DFT results

Q: What does GGA-PBEsol give for Br1 I1 O1 Sr2 (space group Ima2) (-0.75% biaxial strain in the (100) plane)?
A: The total (electronic + ionic) dielectric constant is 10.7.

Q: What does GGA-PBEsol give for Ag1 Rh2 Sc1 (space group P4/mmm)?
A: The lowest zone-centre optic mode frequency (negative when imaginary) is 114.8 1/cm, the ρ$_{ab}$ (phonon-limited, 300 K) is 24.81 uOhm cm, the phonon-limited electrical resistivity ρ$_c$ at 300 K is 29.04 uOhm cm, the electron-phonon coupling constant λ is 0.484 and the conduction-electron mean free path at 300 K is 3.220 nm.